DFT results

Task: estimate the RPBE-D3//r2SCAN+rVV10 result for W(NtBu)2(NMe2)2 adsorbed on bare AlN(10-10) (coverage 0.59 per nm², reacted: split into WC10H24N3 (on Al and N) and C2H6N (on Al), 1 W-N bond opened) (remark: not checked against measurements; other products may be lower).
Answer: energy change on reactive adsorption of the gas-phase molecule (negative if exothermic) -4.66 eV